Computed values

[MS2] ScTeH (#187): calculated band gap = 0.87 eV
[HSE06] InSb-I: calculated band gap = 0.30 eV; vs experimental value: band gap 0.18 eV (zincblende, 298 K)
[r²SCAN+rVV10] GeZr3C3Sn (#25): lowest optical phonon at the zone centre (negative if imaginary) = 36.78 cm⁻¹
[PBEsol] Sr2PtAuZn2Si4 (#21): volume = 18.3 Å³/atom